Compound & System & Functional & Remark & Result \\
\hline
bilayer of a-HfO2 on top of a-In3GaZn2O8 & O atom (bonded to 3 Hf at 2.04 to 2.12 Å; 1.3 Å from the defect's centre; 5.4 Å into the amorphous HfO2 from the interface) at an O vacancy (charge +2; 5.5 Å into the amorphous HfO2 from the interface) in a stack & HSE06 ΔSCF & atoms' shifts narrowly missed their lab check; one small model of the interface; includes a wider rearrangement of the stack; atoms move off their sites & EB − ⟨EB⟩ for O 1s (average taken inside the amorphous HfO2 without the defect) 0.31 eV \\
bilayer of a-Al2O3 on top of a-InGa3Zn2O8 & O atom (bonded to 2 Al at 1.70 to 1.81 Å with an angle of 156°; 4.7 Å from the defect's centre; 3.7 Å into the amorphous Al2O3 from the other interface) at an O vacancy (charge 0; 5.2 Å into the amorphous Al2O3 from the interface) in a stack & r2SCAN ΔSCF on HSE06 geometries & atoms' shifts narrowly missed their lab check; one small model of the interface & O 1s core-level shift relative to the same atom in the defect-free structure -0.01 eV \\